Calculated properties

| Formula | Case | Method | Remark | Result |
|---|---|---|---|---|
| the gas-phase ion-pair formation e⁻ + CF3CH=CHF → CF3CHCF⁺ (rearranged) + H⁻ + e⁻ | parent molecule: (E)-1,3,3,3-tetrafluoropropene | PBE0-D3(BJ)//ωB97X-D3(BJ) | not checked against measurements | reaction threshold energy from thermochemistry at 0 K 10.96 eV |
| elementary step Ti(C2H5)(CH3)Cl2(ads) + H(ads) → Ti(CH3)Cl2(ads) + C2H6(ads) on the Al-terminated (110) surface of Al3Ti | - | RPBE//rev-vdW-DF2 | this method puts whole depositions too far uphill | ΔrE for separately adsorbed species -0.82 eV |
| clean (110) surface of tungsten | reaction AlMe3 → AlMe2* + Me* (AlMe3 = trimethylaluminium) at a full inhibitor layer of acetic acid (bound by AcOH → C2H3O2* + ½ H2; 7.4 per nm²), A = 1.48 nm², P = 10 Pa | transition-state theory on optB88-vdW//r2SCAN+rVV10 | not checked against measurements; from a constrained structure, not a true saddle; with estimated vibrations | log10 of the rate constant from the adsorbed state in s⁻¹ at 250 °C -45.9 |
| Si (001) (2×1 phase, H-capped elsewhere) | gain peak (mostly the symmetric Ge-H stretch of GeH3 bonded to Ge) in the infrared difference spectrum (after less before, reacting groups only, field normal to the surface, 20 cm-1 line width) of the step Ge2H6(g) → GeH3* + GeH3* (at neighbouring atoms of two dimers in one row (bare Ge and bare Ge)), computational cell 2.4 nm² in area | r2SCAN+rVV10 | the product may have lower forms | harmonic vibrational wavenumber ν̃ 2121 cm^-1 |
| polar orthorhombic HfO2 (space group 29) with cation-site Lu at 6.25% and compensating O vacancies on 1.56% of the O sublattice | zero pressure, one Hf30Lu2O63 SQS | r²SCAN | not checked against measurements | a-axis lattice constant 5.255 Å; lattice constant b 5.041 Å; lattice constant c 5.083 Å |
| non-crystalline Si3N4 with 4.3 surface NH2 and 4.3 surface NH per square nanometer | reaction N-H* + MoO2Cl2 → N-MoO2Cl* + HCl at a full inhibitor layer of pivalic acid (bound by tBuCOOH + NH2* → C5H9O2* + NH3; 3.4 per nm²), less one molecule per cell,, 1.16 nm² of surface per supercell | HSE06-D3(BJ)//r2SCAN+rVV10 | not checked against measurements; its edge-sharing tetrahedra may be unusually reactive; one patch of a glass that a learned potential made; the slab has a lower form | ETS relative to the separated reactants 0.26 eV; activation energy from the adsorbed state 1.42 eV; reaction energy from the separated reactants to the adsorbed products 0.01 eV; overall reaction energy, separated reactants to separated products -0.06 eV |
| the gas-phase ligand exchange Sn(CH3)4 + AlH3 → SnH(CH3)3 + AlH2(CH3) | - | ωB97X-D3(BJ) | - | bond length r(Sn–C) (reactant 1, reacting bond) 2.14 Å; first-reactant Mayer bond order for the Sn–C bond that undergoes reaction 1.02; net charge on the Sn atom in reactant 1 by Hirshfeld partitioning 0.52 e; Al–H interatomic distance for the bond undergoing reaction in the second reactant 1.59 Å; MBO of the reacting Al–H bond in reactant 2 0.95; q_Hirshfeld(Al) in reactant 2 0.49 e |
| zinc-blende Ge0.5Si0.5 | Nb dopant on a Si site, modeled as ordered, net defect charge -1 e, 2S = 2, defects at 1 × 10²⁶ m⁻³, scattering by free carriers omitted | HSE06 (partly with r2SCAN force constants) + T-matrix and Boltzmann transport | the same calculation in r2SCAN missed its lab check on dopants that give free carriers; leaves out scattering by the defect's spin or reorientation; from a small supercell, whose images affect the defect strongly; the real, disordered material conducts heat much less well | mean defect-induced phonon scattering rate at 0.5 THz 0.044 ns⁻¹; mean defect-induced phonon scattering rate at 1 THz 0.85 ns⁻¹; mean defect-induced phonon scattering rate at 1.5 THz 8.1 ns⁻¹; mean defect-induced phonon scattering rate at 2 THz 240 ns⁻¹; mean defect-induced phonon scattering rate at 3 THz 140 ns⁻¹; mean defect-induced phonon scattering rate at 4 THz 88 ns⁻¹ |